harmonic transition-state theory on optB88-vdW//rev-vdW-DF2 predicts that AlH2Br* dissociation to AlHBr* + H* on the (110) face of the γ phase of TiAl, Al-terminated (remark: the same calculation in rev-vdW-DF2 missed its lab check on barriers) has a log10 of the reverse rate coefficient in s⁻¹ per surface site at 300 °C, for unit coverages of the reacting species of 9.1 and a log10 of the probability of reaction per surface impingement from the gas at 300 °C of 0.0.